DFT results

Compound & Symmetry & Theory & θ_D from elastic constants [K] \\
\hline
NiPt6Fe & P4/mmm & EAM (force field) & 278.2 \\